r²SCAN predicts that MnFeB2 in Pmc2_1 has a formation energy of -0.37 eV per atom. r²SCAN predicts that Mo3Te4 in R-3 has a density of 7.17 g/cc, an E_hull (compound itself excluded from the hull) of -42 meV per atom, a cohesive energy of 4.01 eV per atom and a total DOS at the Fermi energy of 0.31 per eV per atom. r²SCAN gives Hf2ZnC in Cmcm a formation energy of -0.70 eV per atom. r²SCAN predicts that ScMgNb in P4/nmm (spin-orbit: if heavy) has an ω_log (r2SCAN, with any SOC correction) of 16.8 meV, a clean-limit London penetration depth (r2SCAN, with any spin-orbit correction) of 73 nm, a r2SCAN superconducting coherence length in the clean limit, including any spin-orbit correction of 333 nm, a r2SCAN Fermi-surface spread of the superconducting gap Δk, including any spin-orbit correction of 200 % and a λep⟨(ħω)²⟩ in r²SCAN, including any correction for spin–orbit coupling of 170 meV². Meep, on r²SCAN predicts that ZrPd6Cu in P4/mmm has an extinction ratio of the wire grid at 193 nm of 13.9 dB and a wire-grid polarizer transmittance at 193 nm of 26 %. HSE06 predicts that InAlSb2 in I-42d has a computed minimum direct band gap of 1.26 eV, a density of 5.00 g/cc and an E_hull (compound itself excluded from the hull) of 2 meV per atom. r²SCAN gives La2Sn2O7 in Fd-3m a rigidity modulus of 86 GPa and a Young's modulus of elasticity of 220 GPa. r²SCAN gives Y2Mo3Si4 in P2_1/c a bulk modulus B of 164 GPa.